HSE06 without dispersion (on r2SCAN+rVV10's structures) run on ZrSn2S4 (zirconium tin sulfide) (No. 55), scheme: MBD-FI, parts: chains finished: interchain E_b (HSE06, no vdW) = 39 meV/Å